Computed values

When the aqueous [MoO₃(C₂H₃O₂)]⁻ ion (tetrahedral, singlet, ligand bound by 1 carboxyl O; ligand, in any protonation state: acetate) is calculated with ωB97M-V/SMD//B3LYP-D4 with no outer waters, the intrinsic atomic orbital partial charge on molybdenum is 1.86 e, the intrinsic atomic orbital charge on the acetate ligand is -0.56 e and the average oxo ligand charge (IAO) is -0.77 e. We ran ωB97M-V/SMD//B3LYP-D4 with no outer waters on [MoO₃F₂(H₂O)]²⁻ dissolved in water (distorted octahedral structure, 2S + 1 = 1) and found that its intrinsic atomic orbital partial charge on molybdenum is 1.87 e, its ⟨q_IAO⟩ of the F ligands is -0.72 e, its average oxo ligand charge (IAO) is -0.83 e, its intrinsic atomic orbital (IAO) charge of the aqua ligand is 0.07 e and its intrinsic atomic orbital (IAO) charge of the most positive hydrogen is 0.418 e.